First-principles data

As measured, Sn3N4 (γ, spinel, Fd-3m) has a density of 7.42 g/cm³.
Task: estimate the r2SCAN result for rhombohedral Sn3N4 (tin nitride) [R-3m].
Answer: calculated density 7.435 g cm⁻³, nearest-neighbor distance averaged over all atoms 2.122 angstrom, a 3.306 angstrom, c-axis lattice parameter 29.17 angstrom and Sn-site bond distance averaged over the first neighbor shell 2.205 angstrom

Task: estimate the r2SCAN result for monoclinic Pb3Ga2La4Ge3 [C2].
Answer: calculated density 7.702 g cm⁻³, nearest-neighbor distance averaged over all atoms 2.821 angstrom, a 6.188 angstrom, lattice parameter b 17.29 angstrom, c-axis lattice parameter 6.186 angstrom and interaxial angle β in the conventional cell 91.09 degrees